DFT results

We ran HSE06 on r2SCAN+rVV10 geometries on rock salt GaN with Sc on 41.7% of the cation sites (stress-free, one quasi-random Ga28Sc20N48 cell) (remark: not checked against measurements) and found that its VBM relative to wurtzite, aligned at the anions is 0.93 eV and its conduction band minimum relative to that of the wurtzite phase, anion-aligned is 0.12 eV.
When the initial uptake of tetrakis(tert-butoxo)hafnium with no inhibitor on bare Cu(111) versus amorphous Ta2O5 with 4.7 OH per nm² (precursor at 10 Pa) is calculated with transition-state theory on rev-vdW-DF2//r2SCAN+rVV10 (no better than guessing on published processes) (remark: this method missed its lab check on sticking probabilities; first steps on ideal surfaces, not a film's selectivity; one patch of a glass that a learned potential made; the slab has a lower form; this approach missed its lab check on selectivity; uptake on Ta2O5 may be too high), the log10(R_Cu(111)/R_Ta$_{2}$O$_{5}$) for uptake at 150 °C is -5.1.
When an O atom (bonded to 2 In and 1 Ga; 3.20 Å from the defect) at an O vacancy (charge 0; the missing O was bonded to 3 In; nearest metals In at 1.8 Å, In at 1.9 Å, In at 2.3 Å, Ga at 3.2 Å and Zn at 3.6 Å) in InGaZnO$_{4}$ (amorphous, low density, 4.75 g/cm³) is calculated with HSE06 on r2SCAN geometries (remark: such values missed their lab check; a learned potential made the glass), the nuclear quadrupole coupling constant C_Q of ¹⁷O is 4.58 MHz.
When gaseous TiCl2(OMe)2 (name: dichlorodimethoxotitanium) is calculated with ωB97X-D3(BJ), the centre-to-ligand Ti–Cl distance is 2.212 Å, the shortest Ti–O bond length (central atom to ligand) is 1.738 Å, the largest Ti–O separation between centre and ligand is 1.751 Å, the Cl–Ti–Cl angle is 111 degrees, the Cl-Ti-O bond angle (min.) is 108 degrees and the max. bond angle Cl-Ti-O is 111 degrees.
When the gas-phase dissociation AcOtBu⁻ (in loosely held pieces) → (CH3)3COCO⁻ + CH3 (parent molecule: tert-butyl acetate) is calculated with ωB97M-V//ωB97X-D3(BJ) (remark: not checked against measurements; the ion is at best metastable), the dissociation energy (T = 0 K) is 2.43 eV.
When a single gas-phase pair of neutral Be and K atoms (lowest electronic state found, classical scattering by the repulsive part of the potential, Be striking K at rest, by laboratory energy) is calculated with scalar-relativistic r2SCAN (remark: not checked against measurements), the cross-section for nuclear stopping at an energy of 123 eV is 75.0 eV Å², the cross-section for nuclear stopping at an energy of 369 eV is 103 eV Å², the cross-section for nuclear stopping at an energy of 1231 eV is 131 eV Å² and the cross-section for nuclear stopping at an energy of 3692 eV is 138 eV Å².
When the reaction Si-OH + HCl → Si-Cl + H2O of one molecule with one Si-OH bond in a-SiO$_{2}$ (1 OH per 6 Si, Si$_{36}$O$_{75}$H$_{6}$ supercell) (at one 1.61 Å bond picked for a low transition state, with the attacked Si bonded to 4 O, and the leaving O to 1 H and 1 Si at an angle of 125° to the bond) is calculated with transition-state theory on r2SCAN+rVV10 (remark: not checked against measurements; the glass is a bond-switching model; the highest of 2 saddles; no tunnelling or back reaction), the pre-exponential factor including the ZPE term at 900 °C (log10 of the value in s⁻¹) is 11.5.
We ran HSE06 on a Cr atom occupying a Mg lattice site (CrMg) in magnesia (in its lowest form at each charge) (remark: the supercell may bias an open shell's anisotropy; not checked against measurements) and found that its formation enthalpy change ΔH$_{f}$ of the defect (q = +2, E$_{F}$ = E$_{VBM}$) at -1.5% hydrostatic volumetric strain is 13 meV, its formation enthalpy change ΔH$_{f}$ of the defect (q = +2, E$_{F}$ = E$_{VBM}$) at +1.5% hydrostatic volumetric strain is -13 meV, its formation energy relative to the unstrained crystal at -2% biaxial strain in the (001) plane, most stable orientation, defect charge +2, Fermi energy at the valence band edge is 99 meV, its formation energy relative to the unstrained crystal at +2% biaxial strain in the (001) plane, most stable orientation, defect charge +2, Fermi energy at the valence band edge is 12 meV, its change in defect formation energy at -1% strain under uniaxial stress along [110] for charge state +2, most favorable orientation, Fermi level at the VBM is 67 meV and its change in defect formation energy at +1% strain under uniaxial stress along [110] for charge state +2, most favorable orientation, Fermi level at the VBM is 83 meV.